At the r2SCAN level, a (0001) slab of intermetallic MgPd3Au3 (P63/m) (film 9.3 angstroms in thickness) shows an electronic DOS in a window of about ±0.2 eV centered on the Fermi energy of 0.252 states/eV per atom.
According to optB88-vdW, a (010) slab of intermetallic Ti2TaMo6 (C2/m) (film 13.2 angstroms in thickness) has an electronic DOS in a window of about ±0.2 eV centered on the Fermi energy of 0.947 states/eV per atom.
According to r2SCAN, a (100) film of Ti2Pd2Ag (about 15 Å thick (on the ordered crystal's own axes), with Au for the outermost Pd) has an electronic DOS in a window of about ±0.2 eV centered on the Fermi energy of 0.817 states/eV per atom, a spin polarisation near the Fermi level of 15.24 % and a maximum site-projected spin moment of 1.374 μ_B.
At the HSE06 level, intermetallic Ba5Ga (P4/mmm) shows an electronic DOS in a window of about ±0.2 eV centered on the Fermi energy of 1.139 states/eV per atom.
According to r2SCAN, a (001)-oriented film of zirconium tantalum silicide (ZrTaSi) (film thickness ~7 Å, plane indexed on the ordered lattice) has an electronic DOS in a window of about ±0.2 eV centered on the Fermi energy of 0.633 states/eV per atom.
At the LDA level, a (100) slab of hafnium aluminum silicide (Hf2AlSi2) (Immm) (film 3.8 angstroms in thickness) (remark: doubtful: the cells may differ in a second way, such as a distortion that only some of them made, so their differences needn't come from the stated change) shows an electronic DOS in a window of about ±0.2 eV centered on the Fermi energy of 0.736 states/eV per atom.
At the PBEsol level, the (10-10) surface of Y3Ag3Si2Ge (P-62m) (12.1 Å film) shows an electronic DOS in a window of about ±0.2 eV centered on the Fermi energy of 0.277 states/eV per atom.
At the HSE06 level, a (110) slab of niobium sulfide (Nb5S2) (I4/mmm) (film 7.1 angstroms in thickness) shows an electronic DOS in a window of about ±0.2 eV centered on the Fermi energy of 0.653 states/eV per atom.